DFT results

With r2SCANh, we obtain for Si substituting for P in TiP2O6F2 (P-3) (1 in 6) (remark: doubtful) a calculated largest gap near E$_F$ of 3.553 eV, a net magnetic moment of the simulation cell (spin only) of 0.500 Bohr magnetons and a maximum site-projected spin moment of 0.049 Bohr magnetons.
Calculations on a neutral Cl-on-Br antisite defect (1-fold site) in Rb$_2$ZrClBr$_5$ (I4mm) (cell size N$_{atoms}$ = 36) with HSE06 yield a calculated largest gap near E$_F$ of 3.864 eV and a calculated E$_{LUMO}$ − E$_{HOMO}$ of 3.864 eV.
In the lab, undoped Cu2HgSnSe4 (tetragonal, I-42m) shows a band gap of 0.17 eV. With CAM-B3LYP, we obtain for a Pb-for-Sn substitution in Cu$_2$HgSnSe$_4$ (Pmn2$_1$) (substitution level 1/4) a calculated largest gap near E$_F$ of 2.273 eV and a calculated E$_{LUMO}$ − E$_{HOMO}$ of 2.273 eV.
Calculations on Ge substituting for In in Li2In2STe3 (C2) (1 in 8) with r2SCAN yield a calculated largest gap near E$_F$ of 0.859 eV and a calculated E$_{LUMO}$ − E$_{HOMO}$ of 0.000 eV.
With PBEsol, we obtain for a neutral B vacancy defect in SrB$_2$MnO$_6$ (R-3) (cell size N$_{atoms}$ = 40) a calculated largest gap near E$_F$ of 0.643 eV and a calculated E$_{LUMO}$ − E$_{HOMO}$ of 0.127 eV.
With OFR2, we obtain for a neutral B vacancy (next to 1 As, 2 P and 1 Sb) in B4PAs2Sb (Cm) (48-atom cell) a calculated largest gap near E$_F$ of 0.448 eV and a calculated E$_{LUMO}$ − E$_{HOMO}$ of 0.000 eV.
Calculations on double perovskite Sr2AlTaO6 (Fm-3m) with HSE06 yield a calculated largest gap near E$_F$ of 5.180 eV and a calculated E$_{LUMO}$ − E$_{HOMO}$ of 5.180 eV.
Experimentally, Al0.5In0.5N (alloy, wurtzite, P63mc) has an optical gap of 2.56 eV (film, sputtered on sapphire, degenerate n-type 10^20-10^21 cm-3, Burstein-Moss shifted). Calculations on a neutral N vacancy defect (site 2 of 4) in InAlN$_2$ (Pmn2$_1$) (cell size N$_{atoms}$ = 32) with HSE06 (remark: doubtful) yield a calculated largest gap near E$_F$ of 1.907 eV, a net magnetic moment of the simulation cell (spin only) of 0.500 Bohr magnetons and a maximum site-projected spin moment of 0.087 Bohr magnetons.
Calculations on Cd6HgS6Se (R3m) with TPSSh yield a calculated largest gap near E$_F$ of 1.233 eV and a calculated E$_{LUMO}$ − E$_{HOMO}$ of 1.233 eV.
Calculations on Mn substituting for Bi in Bi2O2Te (I4/mmm) (1 in 10) with HSE06 (remark: doubtful: the cell isn't fully relaxed) yield a calculated largest gap near E$_F$ of 0.509 eV, a calculated E$_{LUMO}$ − E$_{HOMO}$ of 0.509 eV, a net magnetic moment of the simulation cell (spin only) of 4 Bohr magnetons and a maximum site-projected spin moment of 3.441 Bohr magnetons.
With HSE06, we obtain for Zr substituting for Hf (site 1 of 2) in Hf2GeSiO8 (Cmm2) (1 in 8) a calculated largest gap near E$_F$ of 4.605 eV and a calculated E$_{LUMO}$ − E$_{HOMO}$ of 4.605 eV.
With r2SCAN, we obtain for Ca$_4$Sb$_2$S (I-42d) a calculated largest gap near E$_F$ of 1.495 eV and a calculated E$_{LUMO}$ − E$_{HOMO}$ of 1.495 eV.
Calculations on Se substituting for Hg in Cu2HgSiS4 (Pmn21) (1 in 4) with HSE06 yield a calculated largest gap near E$_F$ of 1.090 eV and a calculated E$_{LUMO}$ − E$_{HOMO}$ of 0.339 eV.
Calculations on a neutral N vacancy defect in Al$_4$NP$_3$ (Amm2) (cell size N$_{atoms}$ = 32) with optB88-vdW yield a calculated largest gap near E$_F$ of 0.394 eV and a calculated E$_{LUMO}$ − E$_{HOMO}$ of 0.000 eV.
With HISS, we obtain for PtPdS$_4$ (P2$_1$/c) a calculated largest gap near E$_F$ of 1.826 eV and a calculated E$_{LUMO}$ − E$_{HOMO}$ of 1.826 eV.
Calculations on Mg$_3$Cd$_3$Zn$_2$Se$_8$ (P-4) with HSE12 yield a calculated largest gap near E$_F$ of 2.737 eV and a calculated E$_{LUMO}$ − E$_{HOMO}$ of 2.737 eV.